Computed values

MACE-MPA-0 (machine-learned potential) predicts that FePtNi2 (Imma, #74) has a Voigt–Reuss–Hill shear modulus of 102.0 GPa, an E_VRH of 264.4 GPa, a VRH Poisson's ratio of 0.296, a polycrystalline longitudinal sound velocity of 5.390 km/s, a polycrystalline transverse sound velocity of 2.899 km/s and an elastic-constant Debye temperature TD of 414.1 K.
r²SCAN+D3(BJ) predicts that a freestanding sheet of ordered GaSe0.25S0.75 (Cm, #8) (thickness 1 layer) (remark: doubtful) has a hole effective mass mh* harmonically averaged over directions of 2.871 m_0.